Computed values

At the DFT (PBEsol) level, a vanadium-for-Ti substitution in Ba$_2$TiPbO$_6$ (P4mm) (on 1 of 4 sublattice sites) shows an a-axis length of 5.814 angstrom, a cell parameter along the c axis of 4.286 angstrom, an average distance from the dopant site to its 5 nearest neighbors of 1.837 angstrom and a ΔV$_{atom}$/V$_{atom}$ of 0.904 %.
According to DFT (PBEsol), PdSi(001) (P2$_1$3) (film 9.7 angstroms in thickness) has an E$_{surf}$ of 0.79 J/m^2.
According to DFT (PBEsol), the (100) surface of RuB2 (Pmmn) (11.4 Å film) has an E$_{surf}$ of 2.89 J/m^2.
At the DFT (PBEsol) level, the (11-20) surface of Zn4SSe3 (R3m) (7.9 Å film) shows an IP of 5.78 eV.